Calculated properties

| Formula | Symmetry | System | Theory | Electronic density of states near the Fermi level (within about 0.4 eV) [states/eV per atom] |
|---|---|---|---|---|
| Sc4CS3 | Cmmm | - | LDA | 0.338 |
| SnPd12Sc3 | P4/mmm | V_Pd⁰ (site 5 of 5), 32-atom supercell | PBEsol | 0.589 |